Simulation summary

PBEsol predicts that Ca2NiCoN2 (space group No. 47) has a maximum magnetic moment on an individual atom of 0.80 μB, a magnetisation μ0M of 0.00 T, an absolute spin polarisation at the Fermi level of 0.00 % and an energy by which FM order is favored over the best competing order of -21 meV per magnetic atom.